Computed values

1. Cs1 Li3 S2 (C2/m, No. 12): r2SCAN shear modulus 15.3 GPa, modulus of elasticity 38 GPa
2. Ba1 Li4 Te3 (P4/mmm, No. 123): r2SCAN average volume per atom 26.7 Å^3/atom
3. F5 Mn2 (P-1, No. 2): r2SCAN+U average volume per atom 13.3 Å^3/atom
4. CsLi2FeF6 (R-3m): r2SCAN+U (remark: the magnetic order is undecided) net spin moment 0.00 μB/atom
5. Ti1 W3 (P4/mmm, No. 123): r2SCAN net spin moment 0.00 μB/atom
6. RbBeF3 (P212121): r2SCAN εp of occupied Rb states -6.40 eV, energy of the F p band bottom relative to the Rb p band top 2.62 eV
7. Mn1 O4 Ra2 (Imm2, No. 44): r2SCAN+rVV10 net spin moment 0.00 μB/atom
8. Cu13 Se16 Ti5 (I-4, No. 82): HSE06 bandgap calculated with the HSE06 hybrid functional 1.81 eV
9. YHg2 (I4/mmm): r2SCAN formation energy from the elements -0.42 eV atom⁻¹
10. PbSnS3 (Pnma): PBE average volume per atom 25.2 Å^3/atom
11. Cu2 O4 Sr1 Zn1 (I4mm, No. 107): r2SCAN formation energy from the elements -1.37 eV atom⁻¹
12. calcium nitride chloride (R-3m, No. 166): r2SCAN calculated direct gap Eg^dir 2.71 eV
13. MgCo2NiB2 (P6222): r2SCAN average volume per atom 9.7 Å^3/atom
14. sarcopside-type trinickel bis(orthophosphate): r2SCAN+U formation energy from the elements -2.00 eV atom⁻¹
15. epsilon-iron(III) oxyhydroxide: r2SCAN+U formation energy from the elements -1.48 eV atom⁻¹ [experiment: FeO(OH) (goethite (α), Pnma): formation enthalpy -559.3 kJ/mol (298 K)]
16. Ag1 Cu1 F6 (R-3, No. 148): PBE largest local moment 0.67 μB, saturation magnetisation μ_0M_s 0.00 T, energy by which FM order is favored over the best competing order -35 meV per magnetic atom
17. B1 Li1 Si1 (P63mc, No. 186): r2SCAN bulk modulus 119 GPa
18. Br7 Ca4 Cl5 Cs4 (Pm, No. 6): PBE average volume per atom 35.8 Å^3/atom
19. Ge1 O4 Si1 (I41md, No. 109): r2SCAN net spin moment 0.00 μB/atom
20. Pa2 Rh1 Sb4 (P-4m2, No. 115): r2SCAN+rVV10 net spin moment 0.00 μB/atom
21. Ga1 In5 Mg2 (P4mm, No. 99): PBE average volume per atom 24.6 Å^3/atom
22. Mg3 Ni1 O4 (Pm-3m, No. 221): r2SCAN+U calculated direct gap Eg^dir 4.30 eV
23. Fe3 Mg1 O10 P2 (P21/c, No. 14): r2SCAN+U formation energy from the elements -2.29 eV atom⁻¹
24. TiGeSi4O12 (I-4): r2SCAN formation energy from the elements -2.81 eV atom⁻¹
25. MnCrO3(OH) (Pm): r2SCAN+U calculated direct gap Eg^dir 1.35 eV
26. LaSbTeO6 (P6322): r2SCAN average volume per atom 15.1 Å^3/atom
27. D023 MgAg3: r2SCAN calculated band gap Eg 0.00 eV
28. TlTbF6 (Amm2): r2SCAN+rVV10 calculated density 8.37 g/cm³, energy above the lowest-energy combination of other phases 29 meV per atom
29. Au4 F1 O8 Rb5 (Pmmm, No. 47): r2SCAN calculated density 7.21 g/cm³, energy above the lowest-energy combination of other phases 28 meV per atom, atomisation energy per atom 3.36 eV atom⁻¹
30. Bi1 K1 O8 S2 (R32, No. 155): HSE06 calculated direct gap Eg^dir 5.94 eV, calculated density 3.91 g/cm³, energy above the lowest-energy combination of other phases -7 meV per atom
31. Al2 Th1 (I41/amd, No. 141): r2SCAN net spin moment 0.00 μB/atom
32. GdCu2I5 (C2/c): r2SCAN+rVV10 average volume per atom 33.7 Å^3/atom